First-principles data

Formula, Symmetry, Case, Theory, "d_min(I–Te), q = +1 [angstrom]", "Distance of the I atom from the lattice site, charge +1 [angstrom]", "d_min(I–Te), q = 0 [angstrom]", "Distance of the I atom from the lattice site, charge 0 [angstrom]"
trigonal Te, P3121, I on Te's site, HSE06, 3.03, 0.36, 2.88, 0.34